{"formula": "HfAg2Zn3", "sg": "P6/mmm", "xc": "r2SCAN meta-GGA", "volume [Å³ per atom]": 16.6}
{"formula": "CsUH2Cl8", "sg": "#2", "xc": "r2SCAN+rVV10", "volume [Å³ per atom]": 26.6}